First-principles data

When Zn$_3$AsPO$_8$ (P1, triclinic) is calculated with PBEsol, the average electronic part of the relative permittivity is 3.527 and the mean long-wavelength refractive index is 1.878.
When K$_2$MgSnTe$_4$ (I-42m, tetragonal) is calculated with SOGGA (remark: doubtful), the average electronic part of the relative permittivity is 7.960 and the mean long-wavelength refractive index is 2.821.
When YNbN$_2$O (Pmc2$_1$, orthorhombic) is calculated with PBEsol, the average electronic part of the relative permittivity is 8.190 and the mean long-wavelength refractive index is 2.862.
When KSeO$_4$ (P-1, triclinic) is calculated with PBEsol, the average electronic part of the relative permittivity is 2.534 and the mean long-wavelength refractive index is 1.592.
We ran PBEsol on SnSiGe$_2$Se$_8$ (C2, monoclinic) and found that its average electronic part of the relative permittivity is 7.831 and its mean long-wavelength refractive index is 2.798.
We ran PBEsol on YScIn$_4$N$_6$ (C2/m, monoclinic) (remark: doubtful) and found that its average electronic part of the relative permittivity is 9.965 and its mean long-wavelength refractive index is 3.157.
We ran r2SCAN on Li$_4$Ta$_7$Nb$_5$O$_{32}$ (P1, triclinic) and found that its average electronic part of the relative permittivity is 4.895 and its mean long-wavelength refractive index is 2.212.
When Li4SnO4 (Cmcm) is calculated with PBEsol, the average electronic part of the relative permittivity is 3.358 and the mean long-wavelength refractive index is 1.833.
We ran PBEsol on Ca4H6BrCl (C2/m) and found that its average electronic part of the relative permittivity is 5.079 and its mean long-wavelength refractive index is 2.254.
We ran PBEsol on Ir4Bi3AsS4 (R3) (remark: doubtful) and found that its average electronic part of the relative permittivity is 21.14 and its mean long-wavelength refractive index is 4.597.
We ran PBEsol on antifluorite Li$_2$Te and found that its average electronic part of the relative permittivity is 5.110, its mean long-wavelength refractive index is 2.261 and its Δn (n$_e$ − n$_o$) is 0.000.
When MgBeSn$_2$P$_4$ (I-4, tetragonal) is calculated with PBEsol (remark: doubtful), the average electronic part of the relative permittivity is 10.68 and the mean long-wavelength refractive index is 3.268.